formula, space group, method, formation energy per atom [eV atom⁻¹], experimental value
chromium nitride, #44, DFT-r2SCAN, -0.60, "CrN (rock salt (B1), Fm-3m): formation enthalpy -28.2 kcal/mol (298 K)"